DFT results

GFN1-xTB (tight binding) gives 3R-MoS2 (+2% uniaxial strain along [0001], other dimensions held) (remark: doubtful: it relaxed to a cell whose proportions differ from the given one's by over 8%) a strain energy per atom of 1.468 meV/atom and a uniaxial stress σ (positive in tension) of 1.235 GPa.

PET-OMAD-S (machine-learned potential) predicts that 2H-AlP (+1% uniaxial strain along [1-100]) has a V/N of 21 Å³ per atom.

PBE predicts that a freestanding sheet of TiSSe has a work function φ of 5.5 eV.

PBE+U gives BaSrMn3F10 (C2/m) a total magnetic moment per atom of 0.0 Bohr magnetons per atom.

PET-OMat-S (machine-learned potential) predicts that Ti2NbCo2Al3 (Pmm2) has a formation energy of -0.4 eV per atom.

PBEsol gives PbIn2P2 (Cmcm, No. 63) (+0.8% uniaxial strain along [100]) (remark: doubtful: the k-mesh, or the interpolation on it, may be too coarse) a N(E) within ~0.2 eV of EF of 0.307 states/eV per atom.

PW91 predicts that a freestanding sheet of PtSnS4 (-1% biaxial strain in its plane) has a theoretical energy band gap of 1.2 eV.

rev-vdW-DF2 gives Mo2Sn2Se3Te5 (P3m1, No. 156) a density of 6.933 g cm⁻³, a mean nearest-neighbor separation of 2.802 angstrom, a cell length a of 3.617 angstrom and an average distance from the Sn site to its 6 nearest neighbors of 2.905 angstrom.

r2SCAN predicts that Cr2Cu3LiF12 (Cmmm, No. 65) has a maximum spin magnetic moment on a single atom of 2.900 μB.

GW (G₀W₀@PBE) gives PtRb2H6 (Fm-3m, No. 225) a theoretical energy band gap of 6.5 eV.

PET-OMat-S (machine-learned potential) predicts that Zn2KBO3Cl2 (R32, No. 155) (-0.8% biaxial strain in the (0001) plane) has a strain energy per atom of 0.778 meV/atom and an avg. in-plane stress (+ = tension) of -0.736 GPa.

rVV10 gives AlB2As3 (P3m1, No. 156) a density of 4.223 g cm⁻³, a mean nearest-neighbor separation of 2.214 angstrom, a cell length a of 3.409 angstrom, a length of lattice vector c of 21.36 angstrom and an average distance from the As site to its 3 nearest neighbors of 2.219 angstrom.